Calculated properties

Q: What does r2SCAN give for tetragonal Zn₄S₂SeTe in P4/mmm?
A: The atomic volume is 18.9 A^3/atom.

Q: What does LDA give for cubic SrNbF₆ in Fm3̄m (remark: doubtful: the average over energy may be far from the value at the Fermi level itself, and can even change the other way)?
A: The mean density of states in a window of roughly ±0.2 eV centred on EF is 1.608 states/eV per atom.